{"formula": "zinc-blende indium monophosphide", "sg": "F-43m, No. 216", "case": "vacancy–O complex (V_In–O_P), lowest-energy configuration for each charge state", "xc": "HSE06", "double acceptor level (−/2−) above Ev [eV]": 0.68, "linear pressure coefficient of ε(-1/-2) − E_VBM [meV/GPa]": -32, "pressure coefficient of the energy separation from the (-1/-2) level up to the CBM [meV/GPa]": 120}
{"formula": "the reaction Al(CH3)Br* → Al(CH3)* + Br* on Mo(111)", "xc": "rev-vdW-DF2", "remark": "this method missed its lab check", "reaction barrier measured from the adsorbed reactant [eV]": 0.14}
{"formula": "wurtzite-type AlN with calcium substituted on 16.7% and zirconium on 16.7% of the cation sites", "case": "σ = 0, single SQS configuration, Al32Ca8Zr8N48", "xc": "r2SCAN", "remark": "the same calculation in HSE06 missed its lab check", "calculated band-gap energy (counting any defect levels) [eV]": 1.9}
{"formula": "splitting of CH2NH* into co-products CH2* and NH* on the (0001) face of cobalt", "xc": "r²SCAN+rVV10//rev-vdW-DF2", "remark": "the same calculation in rev-vdW-DF2 missed its lab check", "reaction barrier measured from the adsorbed reactant [eV]": 0.88, "transition-state energy referenced to the vapour-phase reactant [eV]": -0.83}